First-principles data

Q: What does LDA give for Ag₃RhCa₄ [R-3m, #166]?
A: The N(E) within ~0.2 eV of EF is 0.484 states/eV per atom.

Q: What does HISS give for the (100) facet of RhCaSi [P4/nmm, #129] (8.2-Å-thick slab) (remark: doubtful)?
A: The work function is 3.51 eV.

Task: estimate the r2SCAN result for Zr2Pd2AlSb [I-42d].
Answer: volume 20.6 A^3/atom

Task: estimate the r2SCAN+rVV10 result for the (110) facet of SnNiPtSc [F-43m, #216] (4.5-Å-thick slab).
Answer: surface energy 1.39 J/m2